| Compound | Space group | System | Method | Remark | Result |
|---|---|---|---|---|---|
| gas-phase ion-pair formation e⁻ + InMe(OtBu) → InMe⁺ + OtBu⁻ + e⁻ | - | - | B2GP-PLYP-D3(BJ)//ωB97X-D3(BJ) | not checked against measurements | reaction threshold energy from thermochemistry at 0 K 7.50 eV |
| diamond cubic Si | Fd-3m | point defect Sc_Si, charge 0, spin 1/2, about Cs symmetry, nucleus: Si with 4 Si at 2.35 to 2.36 Å, 7.19 Å from the atom with the most spin | r2SCAN on HSE06 geometries | sensitive to the k-mesh | atomic spin population (Voronoi partitioning) 0.009 electrons |
| the gas-phase dissociative electron attachment e⁻ + (SiH2O)3 → H5O3Si3⁻ (SMILES O1[SiH]O[SiH2]O[SiH2]1) + H | - | parent molecule: cyclotrisiloxane | r2SCAN-D4//ωB97X-D3(BJ) | not checked against measurements | reaction threshold energy from thermochemistry at 0 K 2.25 eV |
| AlN(10-10) with 1 ML NH2 atop surface Al and 1 ML H atop surface N (one per site) | - | band of the antisymmetric N-H stretch of weakly hydrogen-bonded NH2 bonded to Al and Hf (one mode per cell) at the reacting site after the step N-H* + Hf(NMe2)4 → N-Hf(NMe2)3* + HNMe2, slab model with a cell area of 0.9 nm² | PBEsol | the product may have lower forms | harmonic frequency 3332 cm-1 |
| amorphous HfO2 with 6.7 OH/nm² | - | reaction O-[C4H12NSi]* + Hf(MeCp)2Me2 → O-Hf(MeCp)2Me* + [C4H12NSi]Me (Hf(MeCp)2Me2 = dimethylbis(methylcyclopentadienyl)hafnium) at a full inhibitor layer of bis(dimethylamino)dimethylsilane (bound by SiMe2(NMe2)2 + H* → SiC4H12N* + C2H7N; 1.7 per nm²), 1.19 nm² periodic slab model | ωB97M-V//r2SCAN+rVV10 | not checked against measurements; from a constrained structure, not a true saddle; one patch of a glass that a learned potential made; other bonds change too | transition-state level, with the zero of energy at the separated reactants 2.94 eV |
| bare Ru(0001) | - | C atom (bonded to H and 2 C, and to 3 Ru of the surface; one of 2 alike) of intact adsorbed MgCp2, coverage 0.99 per nm² | r2SCAN+rVV10 | partly dissociated, with a bond stretched by over 18% | bond length d(C-H) 1.14 angstrom; d_min(C–C) 1.45 angstrom; longest C–C bond length 1.46 angstrom; shortest adsorbate–surface C–Ru distance 2.31 angstrom; distance from C to the farthest surface Ru atom bonded to it 2.57 angstrom; vertical offset Δz from the highest non-H atom of the pre-adsorption surface 1.9 angstrom |
| the gas-phase reaction Si(OMe)3(OAc) → Si(OMe)3 + OAc | - | - | a collision-limit estimate on r2SCAN-D4//PBE0-D3(BJ) | not checked against measurements | log10 of the upper limit to the high-pressure-limit rate constant (s⁻¹) at 200 °C -32.8; log10 of the upper limit to the high-pressure-limit rate constant (s⁻¹) at 300 °C -23.6; log10 of the upper limit to the high-pressure-limit rate constant (s⁻¹) at 400 °C -17.1 |
| Ti ad-cluster of 2 atoms on W(110) | - | most stable structure located, not reacted with the substrate | PBEsol | the same calculation in r2SCAN+rVV10 missed its lab check | E_b/n relative to isolated adatoms (positive = attractive) 0.16 eV; E_detach (one atom to an isolated adatom) 0.32 eV; energy per metal atom referenced to the bulk phase of the metal -0.18 eV; binding energy per atom relative to free atoms (positive = bound) 6.00 eV |
| the reaction Al(CH3)2Cl* → Al(CH3)Cl* + CH3* on Al/Ni-terminated NiAl(110) precovered with 12.8 Al per nm² | - | 0.94 nm² cell | r2SCAN+rVV10//rev-vdW-DF2 | the same calculation in rev-vdW-DF2 missed its lab check on clean surfaces' barriers | activation energy (E_a) relative to the adsorbed reactant state 0.17 eV; E_a,app (from the gas-phase reactant) -1.08 eV; change in apparent activation energy relative to the clean surface, both measured from the gas phase -0.06 eV |
| aqueous cleavage of the Sb-O bond of Sb(OH)2-OSb(OH)2 (a cluster model of the native oxide of a III-V compound of Sb) by HF | - | associative pathway, 3 additional explicit waters, etchant concentration 1 mol/L | PBE0-D3(BJ)/SMD//B3LYP-D4 | this method missed its lab check | effective activation Gibbs energy at 25 °C (maximum rise above the lowest preceding minimum, reactants and off-path minima included) 35.6 kJ/mol; per-bond log10 TST rate (rate in s⁻¹) for 1 M etchant at T = 25 °C 6.6 |
| bare C54-phase TiSi2(001) | - | reaction Ru(tmm)(CO)3 → Ru(tmm)(CO)2* + CO* (Ru(tmm)(CO)3 = tricarbonyl(trimethylenemethane)ruthenium) at a full inhibitor layer of acetic acid (bound by AcOH → C2H3O2* + H*; 3.2 per nm²), less one molecule per cell,, in-plane cell area 1.57 nm², pressure of the gas 10 Pa | transition-state theory on rev-vdW-DF2//r2SCAN+rVV10 | not checked against measurements; a spectator ligand has slipped on or left its metal; from a constrained structure, not a true saddle; its electronic state is in doubt; the slab has a lower form; with estimated vibrations | base-10 logarithm of the unimolecular rate constant from the adsorbed state in s⁻¹ at 250 °C 7.5 |
| CuAl2 (amorphous) | - | quenched from the melt, no thermal motion | PBEsol + Kubo-Greenwood | the same calculation in r2SCAN missed its lab check on glasses; a learned potential made the glass | electrical resistivity in the T → 0 limit 34.9 μΩ·cm |
| clean Mo(110) | - | Br atom (bonded to 3 Mo of the surface; one of 2 alike) of reacted Br2 (split into 2 × Br (on Mo)), adsorbate coverage of 0.89 per nm² | r2SCAN ΔSCF on r2SCAN+rVV10 geometries | other products may be lower | Fermi-referenced Br 3d5/2 XPS binding energy calibrated to a single measured peak 69.64 eV |
| isolated neutral Cr–Sr atom pair | - | lowest state found, a positive value means Sr is the positive end of the dipole | scalar-relativistic r2SCAN | - | permanent dipole moment (PDM) at R = 2 Å 3.86 D; permanent dipole moment (PDM) at R = 2.2 Å 3.27 D; permanent dipole moment (PDM) at R = 2.4 Å 0.61 D; permanent dipole moment (PDM) at R = 2.6 Å 0.59 D; permanent dipole moment (PDM) at R = 2.8 Å 0.64 D |
| the aqueous cleavage of the Mo-O bond of MoO2(OH)-OMoO2OH (a cluster model of MoO3) by H2PO4⁻ | - | 3 further explicit waters, etchant at 1 mol/L, a path on which the metal first binds the new group | ωB97M-V/SMD//B3LYP-D4 | this method missed its lab check; the vibrations don't confirm a saddle; includes the metal's uptake of water; the metal may hold too few waters; forms with a further bridge, which can be much lower, were left out | Gibbs free energy of TS2 (Mo–O bond cleavage) relative to the separated reactants at 25 °C -3.5 kJ/mol |
| orthorhombic OsB2 | Pmmn | r2SCAN structure, axes a < c < b | r2SCAN + Boltzmann transport with a constant relaxation time | this method missed its lab check on Hall coefficients for a constant mean free path; the mean Hall coefficient's sign depends on the scattering that is assumed | initial slope dρ_H/dB of the ordinary Hall resistivity for B ∥ a at 295 K (negative if electron-like) 0.607 ×10⁻¹⁰ m³/C; ordinary low-field Hall coefficient R_H for B ∥ b at 295 K (negative for electrons) 0.489 ×10⁻¹⁰ m³/C; ordinary part of the weak-field Hall coefficient at 295 K for H//c (R_H < 0 if electron-like) 3.56 ×10⁻¹⁰ m³/C; directional mean of the ordinary Hall coefficient for ω_cτ ≪ 1 at 295 K (R_H < 0 for electrons) 1.55 ×10⁻¹⁰ m³/C |